First-principles data

crystal	symmetry	case	theory	remark	result
bare m-WO$_3$(001) surface	-	ordered monolayer of the phosphonic acid C6H7O3P (R-PO(OH)2 → RPO3H* + H*, R = phenyl, H* on a surface anion)	r2SCAN+rVV10 on rev-vdW-DF2 geometries	this kind of calculation missed its lab check; at one density or more, protons moved, so the layer isn't quite the equation's product	packing density with the lower energy per molecule (1.84 vs. 3.69) 3.69 molecules/nm²
Ru (ruthenium metal)	P6$_3$/mmc	freestanding 0.43-nm-thick (0001)-oriented thin film, 2 atomic layers	PBEsol on rescaled r2SCAN geometries	not checked against measurements	energy ΔE above the bulk crystalline phase (T = 0 K) 1.146 eV per atom; energy relative to bulk, normalised to the nominal surface area (T = 0 K) 2.92 J/m^2
isolated neutral H–Au atom pair	-	lowest electronic state found, relative to the separate atoms	scalar-relativistic MP2	not checked against measurements	potential energy of interaction with the atoms 0.3 Å apart 523.8 eV; potential energy of interaction with the atoms 0.35 Å apart 360.4 eV; potential energy of interaction with the atoms 0.4 Å apart 254.2 eV; potential energy of interaction with the atoms 0.45 Å apart 182.0 eV; potential energy of interaction with the atoms 0.5 Å apart 131.8 eV; potential energy of interaction with the atoms 0.6 Å apart 70.70 eV
amorphous Si$_2$N$_2$O network	-	reaction Si-N + HBr → Si-Br + H-N of one molecule with one Si-N bond, lowest found in a search over such bonds	r2SCAN on r2SCAN+rVV10 geometries	the same calculation in r2SCAN+rVV10 missed its lab check on reaction energies; a learned potential made the glass	reaction energy ΔE referenced to the isolated molecule and the bare glass, negative if favorable -0.53 eV
the reaction Rh(CH2CHCH)(CO)2* → Rh(CO)2* + CH2CHCH* on Si-terminated MnP-type RhSi(011) (axes b < a < c)	-	-	rev-vdW-DF2	this method puts whole depositions too far uphill	reaction energy with each species adsorbed separately -0.32 eV
OH-covered Cu$_2$O(100) (5.6 bridging OH per nm²), a model for native Cu oxide	-	trimethylaluminium adsorbed, 1.43 nm² cell	r2SCAN+rVV10	not checked against measurements	adsorption energy for molecular (undissociated) adsorption, negative if favourable -1.43 eV
CaZrO$_3$ crystallized in a perovskite lattice	-	(001) film at -3% biaxial strain, space group P21/m	r2SCAN+rVV10	not checked against measurements	average Ca–ligand bond length 2.397 Å; shortest Ca bond length 2.267 Å; Ca effective coordination number 6.3; maximum deviation of calcium from its ideal crystallographic position 0.33 Å; average Zr–ligand bond length 2.077 Å; shortest Zr bond length 2.050 Å
rearranged form of amorphous Si3N4 with F and NH	-	one impact of a neutral 50 eV Ar atom, incident along the normal, on a line that passes 1.77 Å from H 0.7 Å above the top and 1.30 Å from N at the top, slab at 0 K, at the moment of the greatest force on the projectile	r2SCAN molecular dynamics	one trajectory, not a mean; a learned potential made the glass	force felt by the impacting particle 47.8 eV/Å; distance from the impinging particle to its closest silicon neighbor 1.52 Å; depth of the impinging particle referenced to the topmost atom of the host (positive downwards) 0.19 Å
amorphous oxide of In and Zn in the atomic ratio 1:3	-	Zn atom (neighbours O at 1.98, 2.00, 2.02 and 2.04 Å; H at 1.77 Å; nearest metal Zn at 3.00 Å; 1.77 Å from the defect) at an O vacancy holding two H (charge +1; as two H on metals; the missing O was bonded to 4 Zn; nearest metals Zn at 1.7 Å, Zn at 2.0 Å, Zn at 2.5 Å, Zn at 3.2 Å and Zn at 3.5 Å)	LAK on r2SCAN geometries	a learned potential made the glass; the structure isn't a minimum in HSE06; the isotropic part lacks core polarization; this form is never the stable one in HSE06	⁶⁷Zn isotropic hyperfine parameter A$_{iso}$ -46.9 MHz; smallest-magnitude principal value of the ⁶⁷Zn hyperfine tensor -33.3 MHz; principal value of A(⁶⁷Zn) with the second-largest magnitude -43.7 MHz; principal ⁶⁷Zn HFCC (largest in magnitude) -63.9 MHz
reaction Ta((CH3)3CN)(N(CH3)2)2N* → Ta((CH3)3CN)(N(CH3)2)N* + N(CH3)2* on N-terminated ε-TaN(10-11)	-	-	RPBE//rev-vdW-DF2	this method puts whole depositions too far uphill	reaction energy with each species adsorbed separately -0.71 eV
interstitial H in amorphous In-Ga-Zn-O with an In:Ga:Zn atomic ratio of 3:1:2	-	168-atom sample no. 7	r2SCAN + transition-state theory	a learned potential made the glass; the activation energy is too high, to judge by measurements	base-10 logarithm of the defect diffusivity in cm²/s at 100 °C in the +1 charge state -18.4; base-10 logarithm of the defect diffusivity in cm²/s at 200 °C in the +1 charge state -14.6; base-10 logarithm of the defect diffusivity in cm²/s at 300 °C in the +1 charge state -12.1; base-10 logarithm of the defect diffusivity in cm²/s at 400 °C in the +1 charge state -10.4
clean TiN(100) vs. amorphous Si$_3$N$_4$ (4.3 NH$_2$/nm², 4.3 NH/nm²)	-	initial uptake of tricarbonyl(2,3-dimethylbutadiene)ruthenium after the inhibitor 3-hexyne (100 Pa; a full layer wherever it stays), precursor at 10 Pa	transition-state theory on optB88-vdW//r2SCAN+rVV10 (no better than guessing on published processes)	r2SCAN+rVV10 missed its lab check on sticking probabilities; first steps on ideal surfaces, not a film's selectivity; one patch of a glass that a learned potential made; the limits are for a further step that takes 1 s or no time; the slab has a lower form; this approach missed its lab check on selectivity; uptake on TiN(100) is rough	lower bound on log₁₀(r_TiN(100)/r_Si$_3$N$_4$) at 150 °C -12.8; lower bound on log₁₀(r_TiN(100)/r_Si$_3$N$_4$) at 250 °C -13.4; lower bound on log₁₀(r_TiN(100)/r_Si$_3$N$_4$) at 350 °C -13.8; upper limit of log10 of the uptake rate on TiN(100) over that on Si$_3$N$_4$ at 150 °C -10.7; upper limit of log10 of the uptake rate on TiN(100) over that on Si$_3$N$_4$ at 250 °C -9.1; upper limit of log10 of the uptake rate on TiN(100) over that on Si$_3$N$_4$ at 350 °C -8.1